DFT results

O at the Σ5 (001) twist grain boundary in fcc Ir, substituting for Ir, 1.35 solute atoms per nm² by r²SCAN → minimum O–Ir separation 1.98 Å, Bader charge on the oxygen solute -0.87 e, increase in normal expansion over the pure, solute-free grain boundary -0.03 Å